DFT results

At the r2SCAN+rVV10 level, ZnEt2 adsorbed on hydroxylated tetragonal SrTiO3(001), SrO-ended, with 3.3 OH that bridge two Sr and 3.3 lattice OH per nm² (non-dissociative adsorption, θ = 0.83 nm⁻²) (remark: the real surface's reconstruction is left out; the surface is metastable, as it has a lower form; a bond of the surface opens) shows a shortest C(adsorbate)-Sr(surface) bond length of 2.86 Å, a shortest Zn(adsorbate)-O(surface) bond length of 2.04 Å and a largest change in Zn–C bond distance upon adsorption of 0.115 Å.